Calculated properties

Calculations on the band of the scissor of SiH2 bonded to Cl and Si (one mode per cell) at the reacting site after the step SiH2Cl2(g) → SiH2Cl* + Cl* (at the two atoms of one dimer (bare Si and bare Si)) on Si(001)-(2×1):H surface (termination intact outside the sites involved) (computational cell 2.4 nm² in area) with rev-vdW-DF2 (remark: not checked against measurements; the product may have lower forms) yield an infrared intensity (per cell, field normal to the surface) of 9.9 km/mol. With r²SCAN+rVV10, we obtain for the band of the torsion of OH bonded to Si (one mode per cell) at the reacting site after the step O-SiH3* + H2O → O-SiH2(OH)* + H2 (earlier: SiH3(NiPr2) binds at O-H and loses NiPr2 as HNiPr2) on α-cristobalite SiO2(101) with 4.9 single silanols per nm² (1.6 nm² cell) (remark: not checked against measurements; the product may have lower forms; less sure, as it couples to atoms that were held) an infrared intensity (per cell, field normal to the surface) of 69 km/mol. With rev-vdW-DF2, we obtain for the band of the bend of NH bonded to two Si (mixed with the antisymmetric Si-N stretch of NH bonded to two Si; 9 modes per cell) on β-Si3N4(0001) with 6.0 Cl and 6.0 NH per nm² (computational cell 1.5 nm² in area) (remark: not checked against measurements) an infrared intensity (per cell, field normal to the surface) of 91 km/mol. Calculations on the band of the wag of GeH2 bonded to two Ge (mixed with the twist of GeH2 bonded to two Ge; 2 modes per cell) at the reacting site before the step H* + H* → H2(g) (with both atoms from the first of two neighbouring top atoms that aren't dimerised (GeH-H and GeH-H); each site atom also has an outer H) on Ge(001)(2×1)-H (computational cell 2.6 nm² in area) with r²SCAN+rVV10 (remark: not checked against measurements; this method's intensities are noisy on Si and Ge, and weak ones by twofold or more) yield an infrared intensity (per cell, field normal to the surface) of 0.0 km/mol. With GGA-PBEsol, we obtain for the band of the Al-N stretch of NH2 bonded to Al (mixed with the motion of the slab's own bonds; one mode per cell) at the reacting site after the step N-H* + HfCl4 → N-HfCl3* + HCl on NH2/H-terminated AlN(10-10) (one NH2 on each surface Al, one H on each surface N) (computational cell 0.9 nm² in area) (remark: not checked against measurements; the product may have lower forms) an infrared intensity (per cell, field normal to the surface) of 19 km/mol. Calculations on the band of the O-H stretch of OH bonded to two Al (one mode per cell) at the reacting site after the step O-H* + Hf(MeCp)2Me(OMe) → O-Hf(MeCp)2(OMe)* + CH4 on hydroxylated α-Al2O3(0001) surface with 15.3 bridging OH groups per nm² (computational cell 1.4 nm² in area) with rev-vdW-DF2 (remark: not checked against measurements; the product may have lower forms) yield an infrared intensity (per cell, field normal to the surface) of 22 km/mol. With GGA-PBEsol, we obtain for the band of the antisymmetric C-H stretch of CH3 bonded to N (the higher in wavenumber of 2 such; one mode per cell) at the reacting site after the step SiMe3(NMe2) → SiMe3* + NMe2* on bare monoclinic HfO2(-111) (1.3 nm² cell) (remark: not checked against measurements; the product may have lower forms; rough, from few k-points) an infrared intensity (per cell, summed over both in-plane directions) of 29 km/mol.